InAl3N2As2 in P-4m2 by GGA-PBEsol => incompressibility 110 GPa